According to SevenNet-0 (machine-learned potential), IrTiO4 in #65 has a G_Hill of 68.62 GPa and a Hill-averaged Young's modulus of 186.6 GPa.